First-principles data

Compound & System & Theory & Remark & Result \\
\hline
amorphous Al₂O₃ surface bearing 7.2 OH groups per nm² & WF6 adsorbed on a full inhibitor layer of aniline (bound by aniline + OH* → C6H6N* + H2O; 4.5 per nm²), surface cell area 1.11 nm² & r²SCAN+rVV10 & one patch of a glass that a learned potential made; the slab has a lower form & nearest-neighbor distance from the molecule's F to inhibitor H 2.46 Å; precursor W height above the top non-hydrogen atom of the undisturbed layer 2.2 Å; net QTAIM (Bader) charge of the adsorbed species -0.15 e \\
clean (110) surface of tungsten & MoF6 adsorbed on a full inhibitor layer of pyridine (bound by pyridine → C5H4N* + ½ H2; 4.7 per nm²), surface cell area 1.48 nm² & r²SCAN+rVV10 & the adsorbed precursor is ionized, so this holds only at about one per cell & nearest-neighbor distance from the molecule's F to inhibitor H 2.13 Å; precursor Mo height above the top non-hydrogen atom of the undisturbed layer 2.3 Å; net QTAIM (Bader) charge of the adsorbed species -0.98 e \\
bare TiN(100) & WF6 adsorbed on a full inhibitor layer of butanethiol (bound by BuSH → C4H9S* + ½ H2; 5.6 per nm²), 1.78 nm² cell & r²SCAN+rVV10 & its electronic state is in doubt; the reference layer relaxed to a lower form & nearest-neighbor distance from the molecule's F to inhibitor H 2.42 Å; precursor W height above the top non-hydrogen atom of the undisturbed layer 3.0 Å; net QTAIM (Bader) charge of the adsorbed species -0.32 e \\